Crystal & Functional & Zero-spin state above the triplet [eV] \\
\hline
NV⁻ in 3C-SiC with back Sn at (+2, +0.6, 0)% strain & r2SCAN energies of spin-polarised determinants & 0.15 \\
3C-SiC:NV⁻ (side C, strain ε = (+1%, +2%, −1%)) & r2SCAN energies of spin-polarised determinants & 0.060 \\
diamond NV⁻ colour centre & r2SCAN with broken-symmetry determinants & 0.29 \\